HSE06 hybrid DFT predicts that Mg2Zn5O7 (space group I4/mmm) has a net magnetization of 0.0 Bohr magnetons per atom. r2SCAN meta-GGA predicts that SrIrAs (space group P213) has a net magnetization of 0.0 Bohr magnetons per atom. r2SCAN meta-GGA predicts that triclinic ordered LiSr0.75Ca0.25Ga0.5Al0.5N2 (space group #2) has a net magnetization of 0.0 Bohr magnetons per atom. r2SCAN+rVV10 gives trigonal PaS2 (space group #164) (remark: the magnetic order is undecided) a net magnetization of 0.3 Bohr magnetons per atom.